DFT results

PbZnS2 (P3m1) | MACE-MPA-0 (machine-learned potential) (remark: doubtful: it includes the strain energy of another functional's geometry) | formation energy -0.50 eV/atom
ZrWO5 (I4mm), at 2.5 GPa | MACE-MPA-0 (machine-learned potential) | atomic volume 19.5 A^3/atom
TiMo (P4/mmm), on the lattice of TiAl | GGA-PBE | calculated band gap 0.00 eV
Hf$_{2}$SrBaO$_{6}$ (#123), +0.5% strain applied along the [001] axis | SCAN | atomic volume 14.0 A^3/atom
fluorite-type nickel disilicide, (001)-plane biaxial strain: +0.75% | GGA-PBE | crystal density 4.711 g/cm3 | ⟨d$_{NN}$⟩ 2.360 angstrom | minimum distance from Si to its nearest neighbors 2.360 angstrom | longest Si bond length in the first coordination shell 2.360 angstrom | out-of-plane strain normal to (001) -1.147 %; vs measured: unstrained NiSi2 (cubic, Fm-3m): density = 4.803 g/cm³
TaNbV2O10 (Pm), +1% uniaxial strain along [010] | revPBE | electron band mass 2.27 m_0
Zr$_{2}$AgInO$_{6}$ (#121), in the unit cell of InAgTi$_{2}$O$_{6}$ | r²SCAN | ⟨d$_{NN}$⟩ 2.040 angstrom | Zr-site bond length averaged over the 6 nearest neighbours 1.992 angstrom
antiperovskite MgCCo3 (Pm-3m), spins ferromagnetic | GGA-PBE | electronic density of states near the Fermi level (within about 0.4 eV) 0.859 states/eV per atom | spin polarization around the Fermi energy -27.42 % | maximum site-projected spin moment 0.402 Bohr magnetons
As$_{5}$SbSe$_{2}$Te$_{7}$ (#156) | r²SCAN+rVV10 | atomic volume 27.6 A^3/atom
NbTaHfSi$_{3}$ (#107) | GGA-PBEsol | electronic density of states near the Fermi level (within about 0.2 eV) 0.608 states/eV per atom | intraband plasma frequency ω$_{p}$ (isotropic average) 4.897 eV | bare in-plane plasma frequency ω$_{p}$,ab 4.771 eV | bare c-axis plasma frequency ω$_{p}$,c 5.140 eV | orientation-averaged ρλ product 10.51 10⁻¹⁶ Ω m² | product of resistivity and electron mean free path in the ab plane 10.72 10⁻¹⁶ Ω m²
Ga4Se3S (P3m1) | HSE06@PBE | calculated smallest direct gap 1.634 eV
SnGeSi$_{4}$N$_{8}$ (#6), -3% strain applied along the [001] axis | GGA-PBEsol | calculated smallest direct gap 2.818 eV
TiPtSi2 (P21/m), +0.75% biaxial strain in the (001) plane | GGA-PBE | electronic density of states near the Fermi level (within about 0.2 eV) 0.325 states/eV per atom
FeCoB (Pbcm) | GGA-PBE | electronic density of states near the Fermi level (within about 0.4 eV) 0.848 states/eV per atom | spin polarization around the Fermi energy -36.89 % | maximum site-projected spin moment 2.042 Bohr magnetons
Ni$_{2}$Co$_{3}$Fe$_{3}$ (#47) | GGA-PBEsol | total magnetic moment per atom 1.74 μB/atom
Rb$_{3}$CsH$_{4}$ (#221) | GGA-PBE | atomic volume 29.0 A^3/atom